crystal  case  method  result
intermediate in the aqueous cleavage of the Ge-Ge bond of GeH2(GeH3)-GeH3 (a cluster model of germanium) by HF2⁻  4 further explicit waters, etchant at 1 mol/L, direct path with no adduct; at this point: with the bond broken and a new group on the center  B3LYP-D4/C-PCM  distance between the central Ge and the leaving Ge 3.555 Å; interatomic distance between Ge and F in the new bond 1.887 Å; angle θ between the newly formed bond and the bond to the leaving group (LG) 162 °
second intermediate in the aqueous cleavage of the Ge-Ge bond of Ge(OH)2F-GeH3 (a cluster model of germanium) by OH⁻  3 further explicit waters, etchant at 1 mol/L, associative path; at this point: with the bond broken and a new group on the center  B3LYP-D4/C-PCM  distance between the central Ge and the leaving Ge 4.239 Å